Calculated properties

Within r2SCAN meta-GGA, the 193Ir Mössbauer spectrum of Ga$_{3}$CuIr$_{4}$La$_{2}$ in #115 is found to have a mean isomer shift against Ir metal of 0.56 mm/s. The 193Ir Mössbauer spectrum of ZnIr$_{3}$ in #139 was studied in r2SCAN meta-GGA, where its mean isomer shift against Ir metal equals -0.08 mm/s. Within r2SCAN meta-GGA, the 193Ir Mössbauer spectrum of Mg2TaIr3 in Cmmm is found to have a mean isomer shift against Ir metal of 0.30 mm/s. The 193Ir Mössbauer spectrum of FeNiIr6 in P4/mmm was studied in r2SCAN meta-GGA, where its mean isomer shift against Ir metal equals 0.35 mm/s. The 193Ir Mössbauer spectrum of Ca2Ir3Ge5 in Ibam was studied in r2SCAN meta-GGA, where its mean isomer shift against Ir metal equals -0.05 mm/s. The 193Ir Mössbauer spectrum of Ir$_{3}$Co in #187 was studied in r2SCAN meta-GGA, where its mean isomer shift against Ir metal equals 0.19 mm/s. The 193Ir Mössbauer spectrum of AlIr$_{4}$B$_{3}$ in #47 was studied in r2SCAN meta-GGA, where its mean isomer shift against Ir metal equals -0.39 mm/s. Within r2SCAN meta-GGA, the 193Ir Mössbauer spectrum of Ir$_{4}$MgY$_{2}$Ge$_{3}$ in #115 is found to have a mean isomer shift against Ir metal of 0.30 mm/s. The 193Ir Mössbauer spectrum of CmIr$_{3}$P in #107 was studied in r2SCAN meta-GGA, where its mean isomer shift against Ir metal equals 0.29 mm/s. The 193Ir Mössbauer spectrum of GaIr$_{5}$Mn$_{2}$B$_{2}$ in #127 was studied in r2SCAN meta-GGA, where its mean isomer shift against Ir metal equals -0.55 mm/s. Within r2SCAN meta-GGA, the 193Ir Mössbauer spectrum of Cu$_{2}$IrY$_{6}$ in #71 is found to have a mean isomer shift against Ir metal of 1.68 mm/s. Within r2SCAN meta-GGA, the 193Ir Mössbauer spectrum of HfIrAl in P-62m is found to have a mean isomer shift against Ir metal of 1.70 mm/s. The 193Ir Mössbauer spectrum of Mn2Ni3Ir3 in Pmmm was studied in r2SCAN meta-GGA, where its mean isomer shift against Ir metal equals 0.82 mm/s. Within r2SCAN meta-GGA, the 193Ir Mössbauer spectrum of Ir$_{6}$RhCo in #123 is found to have a mean isomer shift against Ir metal of 0.32 mm/s. The 193Ir Mössbauer spectrum of Ti5Ir4In in P4/mmm was studied in r2SCAN meta-GGA, where its mean isomer shift against Ir metal equals 1.30 mm/s. Within r2SCAN meta-GGA, the 193Ir Mössbauer spectrum of TiV2Ir9 in P4/mmm is found to have a mean isomer shift against Ir metal of 0.71 mm/s.